DFT results

[time-dependent LDA] NpIr2 (space group Fd-3m): main peak position of the TDDFT energy-loss function = 33.0 eV
[time-dependent r2SCAN] WMoBC (space group Cmcm, No. 63): main peak position of the TDDFT energy-loss function = 27.1 eV
[time-dependent r2SCAN] W2MoPt (space group P21/m, No. 11): main peak position of the TDDFT energy-loss function = 26.3 eV
[time-dependent LDA] In2TaCl6 (space group I4/mmm, No. 139): main peak position of the TDDFT energy-loss function = 20.1 eV
[time-dependent LDA] Ru2B3 (space group P63/mmc, No. 194): main peak position of the TDDFT energy-loss function = 27.9 eV
[time-dependent LDA] BaCl3 (space group P21/m, No. 11): main peak position of the TDDFT energy-loss function = 23.2 eV
[time-dependent r2SCAN] Os2B3 (space group P63/mmc, No. 194): main peak position of the TDDFT energy-loss function = 28.8 eV
[time-dependent r2SCAN] W2ReB12 (space group Cmcm, No. 63): main peak position of the TDDFT energy-loss function = 26.4 eV
[time-dependent LDA] chalcopyrite ZnSiP2 (space group I-42d): main peak position of the TDDFT energy-loss function = 17.7 eV
[time-dependent LDA] MgBe2Cl6 (space group C2, No. 5): main peak position of the TDDFT energy-loss function = 20.7 eV
[time-dependent LDA] MnMoN2 (space group P63/mmc): main peak position of the TDDFT energy-loss function = 26.6 eV
[time-dependent LDA] HfW2N (space group I4/mmm, No. 139): main peak position of the TDDFT energy-loss function = 24.7 eV
[time-dependent LDA] cubic perovskite CsGeCl3: main peak position of the TDDFT energy-loss function = 20.5 eV
[time-dependent LDA] ZrOs2 (space group I4/mmm, No. 139): main peak position of the TDDFT energy-loss function = 23.7 eV
[time-dependent LDA] IrPtBeB2 (space group P4/nmm): main peak position of the TDDFT energy-loss function = 26.9 eV
[time-dependent LDA] MoRuB3 (space group P63mc, No. 186): main peak position of the TDDFT energy-loss function = 26.3 eV